First-principles data

Calculations on Li2MgZnN2 in No. 122 with r²SCAN yield a density of 3.69 g/cm³, an energy above competing phases of 0 meV/atom and a cohesive energy of 3.24 eV/atom. With HSE06, we obtain for CsLi2(OH)3 in No. 63 a calculated band gap of 5.80 eV. Calculations on LiCaAsO4 in Cmcm with r²SCAN yield a density of 3.50 g/cm³, an energy above competing phases of 31 meV/atom and a cohesive energy of 4.87 eV/atom. Calculations on Li2SiSe3 in No. 36 with r²SCAN yield a density of 3.35 g/cm³, an energy above competing phases of 9 meV/atom and a cohesive energy of 3.57 eV/atom.